transition-state theory on rev-vdW-DF2//r²SCAN+rVV10 run on OH-terminated wurtzite ZnO(0001) with a bridging hydroxyl density of 5.6 nm⁻², reaction O-H* + Hf(NMe2)4 → O-Hf(NMe2)3* + HNMe2 (Hf(NMe2)4 = tetrakis(dimethylamido)hafnium) at a full inhibitor layer of aniline (bound by aniline + OH* → C6H6N* + H2O; 4.9 per nm²), 10 Pa gas pressure, 1.44 nm² cell (remark: not checked against measurements; from a constrained structure, not a true saddle; the polar slab has an unscreened field; with estimated vibrations) finished: Arrhenius activation energy of the reaction from the adsorbed state at 250 °C = 6.82 eV, log10 of the rate constant from the adsorbed state in s⁻¹ at 250 °C = -58.1, lg of the reactive collision probability at the surface at 250 °C = -72.6
r²SCAN+rVV10 run on OH-terminated monoclinic HfO2(-111) (2.3 terminal and 2.3 bridging OH nm⁻²), reaction Hf(NEtMe)4 → Hf(NEtMe)3* + NEtMe* (with further changes of bonds; Hf(NEtMe)4 = tetrakis(ethylmethylamido)hafnium), 1.31 nm² surface unit cell (remark: crowded by its periodic images) finished: Bader charge on the reacting O atom in the transition state = -1.32 e, Bader charge on the reacting N atom in the transition state = -1.24 e
transition-state theory on optB88-vdW//r²SCAN+rVV10 run on bare TiN(100), H2 adsorbed on a full inhibitor layer of acetic acid (bound by AcOH → C2H3O2* + ½ H2; 5.6 per nm²), 1.78 nm² cell, gas at 10 Pa (remark: r2SCAN+rVV10 missed its lab check on layers' densities and losses) finished: log₁₀ of the equilibrium fractional surface coverage of the undissociated molecule at 250 °C, reactions excluded = -7.9
rev-vdW-DF2//r²SCAN+rVV10 run on a-SiO2 at 4.1 OH nm⁻² with surface-bound O-Co(CO)2* from the CpCo(CO)2 + O-H* ligand-exchange step with cyclopentadiene elimination, reaction Co(CO)2* + H2 → CoH(CO)2* + H* (with that H on an atom that held the fragment), 1.45 nm² surface unit cell (remark: not checked against measurements; one patch of a glass that a learned potential made; other bonds change too; the precursor's own reaction is doubtful; the slab has a lower form) finished: reaction energy with the products still adsorbed, referenced to the separated reactants = 0.21 eV
rev-vdW-DF2//r²SCAN+rVV10 run on clean (111) facet of Cu, reaction Ru(PhEt)(Et-chd) → Ru(PhEt)* + Et-chd* (Ru(PhEt)(Et-chd) = (1-ethyl-1,4-cyclohexadiene)(ethylbenzene)ruthenium) at a full inhibitor layer of pyridine (bound by pyridine → C5H4N* + ½ H2; 4.7 per nm²), less one molecule per cell,, 1.48 nm² surface unit cell (remark: not checked against measurements; a higher saddle may lie on the way; a spectator ligand has slipped on or left its metal; from a constrained structure, not a true saddle; the inhibitors move aside, over an unknown barrier) finished: apparent activation energy relative to the separated reactants = 2.80 eV, barrier height measured from the adsorbed state = 3.61 eV, transition-state destabilization by the inhibitor (positive if raised), inhibited minus uninhibited surface at their respective best sites = 2.59 eV
optB88-vdW//r²SCAN+rVV10 run on bare C54 TiSi2(001) surface, reaction HfCp(OMe)3 → C8H13HfO3* + H* (by C-H scission; HfCp(OMe)3 = (cyclopentadienyl)trimethoxohafnium), 1.57 nm² surface unit cell (remark: r2SCAN+rVV10 missed its lab check on barriers; other bonds change too; the slab has a lower form) finished: barrier height measured from the adsorbed state = 0.95 eV, apparent activation energy relative to the separated reactants = -2.45 eV
transition-state theory on optB88-vdW//r²SCAN+rVV10 run on amorphous WO3 with 4.1 OH per nm² (a model of tungsten's native oxide), carrying the product of MoO2(acac)2 → MoO2(acac)* + acac*, reaction MoO2(acac)* + H2 → MoHO2* + Hacac, 10 Pa gas pressure, 1.46 nm² cell (remark: not checked against measurements; one patch of a glass that a learned potential made; the precursor's own reaction is doubtful) finished: Arrhenius activation energy of the reaction from the adsorbed state at 250 °C = 1.15 eV, log10 of the rate constant from the adsorbed state in s⁻¹ at 250 °C = -0.9, log10 of the rate constant of the reverse reaction in s⁻¹ at 250 °C = 12.3, lg of the reactive collision probability at the surface at 250 °C = -13.8
ωB97M-V//r²SCAN+rVV10 run on hexagonal La2O3(0001) surface with a hydroxyl density of 10.0 OH/nm², reaction O-H* + Ru(EtCp)2 → O-Ru(EtCp)* + EtCpH (Ru(EtCp)2 = bis(ethylcyclopentadienyl)ruthenium), 1.20 nm² surface unit cell (remark: r2SCAN+rVV10 missed its lab check on barriers; the slab has a lower form; the surface has many forms, and lower ones may exist) finished: barrier height measured from the adsorbed state = 2.84 eV, apparent activation energy relative to the separated reactants = 1.81 eV
rev-vdW-DF2//r²SCAN+rVV10 run on clean (0001) facet of Ru, reaction [C5H7O2]* + HfCp2Me2 → Me* + [C5H7O2]Hf(C5H5)2Me* (HfCp2Me2 = bis(cyclopentadienyl)dimethylhafnium) at a full inhibitor layer of acetylacetone (enol) (bound by Hacac → C5H7O2* + ½ H2; 2.5 per nm²), less one molecule per cell,, 1.57 nm² surface unit cell (remark: not checked against measurements) finished: reaction energy with the products still adsorbed, referenced to the separated reactants = -1.51 eV
RPBE//r²SCAN+rVV10 run on clean (110) facet of Mo, reaction Ru(acac)2(CO)2 → Ru(acac)(CO)2* + acac* (Ru(acac)2(CO)2 = bis(acetylacetonato)dicarbonylruthenium), 1.54 nm² surface unit cell (remark: r2SCAN+rVV10 missed its lab check on barriers; a higher saddle may lie on the way; a lower path may exist; a structure isn't fully relaxed; an unconfirmed saddle; the saddle may be that of another motion) finished: apparent activation energy relative to the separated reactants = -1.25 eV, greatest barrier out of a local minimum on the reaction path = 0.60 eV
r²SCAN+rVV10 run on clean (110) facet of W, reaction HfCp(OMe)3 → C8H13HfO3* + H* (by C-H scission; HfCp(OMe)3 = (cyclopentadienyl)trimethoxohafnium) at a full inhibitor layer of butanethiol (bound by BuSH → C4H9S* + ½ H2; 6.1 per nm²), less one molecule per cell,, 1.48 nm² surface unit cell (remark: not checked against measurements; the inhibitors move aside, over an unknown barrier; the reference layer relaxed to a lower form) finished: reaction energy with the products still adsorbed, referenced to the separated reactants = 0.30 eV
transition-state theory on rev-vdW-DF2//r²SCAN+rVV10 run on bare CoSi2(111), ending in a Si-Co-Si trilayer, reaction HfCl4 → HfCl3* + Cl* at a full inhibitor layer of butanethiol (bound by BuSH → C4H9S* + H*; 3.6 per nm²), less one molecule per cell,, 1.10 nm² cell, gas at 10 Pa (remark: not checked against measurements; from a constrained structure, not a true saddle; the product can fall back, so it assumes a further step that takes 1 s; the top may be a constrained point on the way into the layer; with estimated vibrations) finished: lg(r_net / s⁻¹) per site, competing pathways excluded, T = 150 °C = -6.0, lg(r_net / s⁻¹) per site, competing pathways excluded, T = 250 °C = -7.3, lg(r_net / s⁻¹) per site, competing pathways excluded, T = 350 °C = -8.2
rev-vdW-DF2//r²SCAN+rVV10 run on a-Si3N4 with 4.3 NH2/nm² and 4.3 NH/nm², reaction [C6H5O]* + MoCl5 → Cl* + [C6H5O]MoCl4 at a full inhibitor layer of phenol (bound by phenol → C6H5O* + H*; 1.7 per nm²), 1.16 nm² surface unit cell (remark: not checked against measurements; from a constrained structure, not a true saddle; its edge-sharing tetrahedra may be unusually reactive; one patch of a glass that a learned potential made; the slab has a lower form) finished: apparent activation energy relative to the separated reactants = 0.43 eV, barrier height measured from the adsorbed state = 1.83 eV
optB88-vdW//r²SCAN+rVV10 run on bare TaN(100) (cubic, distorted), reaction [C4H12NSi]* + Ta(NMe2)5 → NMe2* + [C4H12NSi]Ta(NMe2)4* (Ta(NMe2)5 = pentakis(dimethylamido)tantalum) at a full inhibitor layer of bis(dimethylamino)dimethylsilane (bound by SiMe2(NMe2)2 → SiC4H12N* + C2H6N*; 1.3 per nm²), 1.54 nm² surface unit cell (remark: not checked against measurements; from a constrained structure, not a true saddle; its electronic state is in doubt; the ideal slab's distortion is peculiar to this cell) finished: apparent activation energy relative to the separated reactants = 4.82 eV, barrier height measured from the adsorbed state = 5.92 eV
RPBE//r²SCAN+rVV10 run on native-oxide model for ruthenium consisting of a disordered RuO2 layer on Ru(0001) with 3.8 OH per square nanometre, H2O adsorbed on a full inhibitor layer of acetic acid (bound by AcOH + OH* → C2H3O2* + H2O; 3.8 per nm²), 1.57 nm² surface unit cell (remark: r2SCAN+rVV10 missed its lab check on layers' densities and losses; its electronic state is in doubt; one patch of a glass that a learned potential made) finished: molecular ΔE_ads (negative for binding) = -0.32 eV
HSE06-D3(BJ)//r²SCAN+rVV10 run on GaN(0001) with 75% of the surface Ga atoms bearing OH and 25% bearing H2O, reaction O-H* + MoO2Cl2 → O-MoOCl2(OH)*, 1.05 nm² surface unit cell (remark: r2SCAN+rVV10 missed its lab check on barriers; includes a rearrangement of the surface; other bonds change too; the polar slab has an unscreened field; the slab has a lower form) finished: barrier height measured from the adsorbed state = 0.83 eV